With HSE06, we obtain for the (11-20) surface of BaBePH (P3m1) (13.9 Å film) an ionization potential (IP) of 4.03 eV.
With HISS+SOC, we obtain for the (010) surface of PbSnS2 (C2/m) (4.1 Å film) an ionization potential (IP) of 5.45 eV.
With HSE12s, we obtain for the (100) surface of Cd4HgTe5 (I-4m2) (9.2 Å film) an ionization potential (IP) of 5.73 eV.
Calculations on a neutral I vacancy (next to 1 Mg and 2 V) in a sheet of MgVI<sub>4</sub> (simulation box of 36 atoms) with PBEsol yield an ionization potential (IP) of 4.16 eV.
With HSE06, we obtain for a (11-20)-oriented slab of KCuCl<sub>2</sub> (~10 Å thick, indexed on the ordered crystal's axes, outermost K replaced by Rb) an ionization potential (IP) of 6.31 eV.
With PBEsol, we obtain for the orthorhombic ordered Cd<sub>0.75</sub>Zn<sub>0.25</sub>S<sub>0.5</sub>Se<sub>0.5</sub>(010) surface (Amm2, #38) (t<sub>film</sub> = 15.8 Å) an ionization potential (IP) of 4.97 eV.
With BEEF-vdW, we obtain for the monoclinic AgZnInSe<sub>3</sub>(010) surface (Cm, #8) (t<sub>film</sub> = 8.3 Å) an ionization potential (IP) of 5.82 eV.
With HISS, we obtain for the (010) surface of Fr4RbBr5 (Immm) (10.9 Å film) an ionization potential (IP) of 6.76 eV.
With HSE06, we obtain for the monoclinic HgSbTeI(010) surface (Cm, #8) (t<sub>film</sub> = 10.6 Å) an ionization potential (IP) of 5.23 eV.
Calculations on the (010) surface of Pb3TeO4I2 (Amm2) (11.4 Å film) with PBEsol yield an ionization potential (IP) of 6.37 eV.
With HSE12s, we obtain for the GdAlO<sub>3</sub> perovskite(100) surface (Pnma, #62) (t<sub>film</sub> = 8.0 Å) an ionization potential (IP) of 7.44 eV.
Calculations on the orthorhombic Rb<sub>2</sub>Pt<sub>3</sub>S<sub>4</sub>(110) surface (Fmmm, #69) (t<sub>film</sub> = 5.5 Å) with HSE06 yield an ionization potential (IP) of 3.69 eV.
Calculations on the monoclinic Ga<sub>6</sub>PAs<sub>5</sub>(010) surface (Cm, #8) (t<sub>film</sub> = 6.0 Å) with r²SCAN yield an ionization potential (IP) of 5.34 eV.
With sX-LDA, we obtain for a two-dimensional structure of orthorhombic SbAsTe<sub>3</sub> (Pnma, #62) (1-layer-thick film) an ionization potential (IP) of 5.13 eV.
With HSE06, we obtain for the orthorhombic Sc<sub>5</sub>AlN<sub>6</sub>(010) surface (Cmmm, #65) (t<sub>film</sub> = 13.2 Å) an ionization potential (IP) of 3.84 eV.
Calculations on the rhombohedral CuCoS<sub>2</sub>(11-20) surface (R-3m, #166) (t<sub>film</sub> = 11.6 Å) with r²SCAN yield an ionization potential (IP) of 5.62 eV.
Calculations on the (0001) surface of YF3 (P-3c1) (10.4 Å film) with r²SCAN yield an ionization potential (IP) of 9.23 eV.
Calculations on the orthorhombic BaZnO<sub>2</sub>(010) surface (Pna2<sub>1</sub>, #33) (t<sub>film</sub> = 3.7 Å) with HSE12 yield an ionization potential (IP) of 4.70 eV.
Calculations on the monoclinic ordered Cd<sub>0.5</sub>Hg<sub>0.5</sub>Se(010) surface (Cm, #8) (t<sub>film</sub> = 10.8 Å) with r²SCAN yield an ionization potential (IP) of 5.70 eV.
With rev-vdW-DF2, we obtain for the monoclinic Ba<sub>4</sub>PoI<sub>4</sub>(110) surface (C2/m, #12) (t<sub>film</sub> = 9.2 Å) an ionization potential (IP) of 2.87 eV.
Calculations on the monoclinic Pb<sub>3</sub>Sn<sub>2</sub>S<sub>2</sub>Te<sub>3</sub>(010) surface (Cm, #8) (t<sub>film</sub> = 8.7 Å) with PBEsol yield an ionization potential (IP) of 4.57 eV.
With HISS, we obtain for the trigonal Pb<sub>2</sub>SnS<sub>2</sub>Se(10-10) surface (P-3m1, #164) (t<sub>film</sub> = 10.9 Å) an ionization potential (IP) of 5.17 eV.
With rVV10, we obtain for a two-dimensional structure of monoclinic HfSSe (Cm, #8) (2-layer slab) an ionization potential (IP) of 5.92 eV.
Calculations on the tetragonal Li<sub>2</sub>RaSnSe<sub>4</sub>(100) surface (I-42m, #121) (t<sub>film</sub> = 3.6 Å) with r²SCAN yield an ionization potential (IP) of 5.88 eV.
With r2SCAN+rVV10, we obtain for the (010) surface of BaHOCl (Pnma) (11.9 Å film) an ionization potential (IP) of 5.82 eV.
With HISS, we obtain for the monoclinic LiVTiSe<sub>4</sub>(010) surface (Cm, #8) (t<sub>film</sub> = 6.9 Å) (remark: doubtful: this k-mesh is coarse for a metal) an ionization potential (IP) of 6.57 eV.
Calculations on a two-dimensional structure of monoclinic Sb<sub>2</sub>AsSe<sub>2</sub> (C2/m, #12) (2-layer slab) with r²SCAN yield an ionization potential (IP) of 4.46 eV.
With r2SCAN+D3(BJ), we obtain for the (10-11) surface of Ca3N2 (P-3m1) (14.8 Å film) an ionization potential (IP) of 2.50 eV.
Calculations on the orthorhombic BeCdSe<sub>2</sub>(010) surface (Pna2<sub>1</sub>, #33) (t<sub>film</sub> = 11.9 Å) with HSE06 yield an ionization potential (IP) of 6.47 eV.
With HSE06, we obtain for the scheelite RbReO<sub>4</sub>(001) surface (t<sub>film</sub> = 6.5 Å) an ionization potential (IP) of 8.62 eV.
With PBEsol, we obtain for the monoclinic Sr<sub>2</sub>ScBiO<sub>6</sub>(010) surface (P2<sub>1</sub>/c, #14) (t<sub>film</sub> = 5.8 Å) an ionization potential (IP) of 5.11 eV.
With BEEF-vdW, we obtain for a two-dimensional structure of trigonal CdMn<sub>2</sub>Br<sub>6</sub> (P-31m, #162) (2-layer slab) an ionization potential (IP) of 6.48 eV.